Simulation summary

PET-OMat-S (machine-learned potential) run on W2AlInO8 [#164] (remark: doubtful: the cell and its end members may not have kept one structure) finished: mixing enthalpy with respect to P-3m1 WInO4 and P-3m1 WAlO4 = 199.4 meV per atom